- Ti(CH₃)Cl₃ adsorbate on γ-phase TiAl(110) with Al termination: rev-vdW-DF2 longest Ti-Cl bond length within the adsorbate 2.48 Å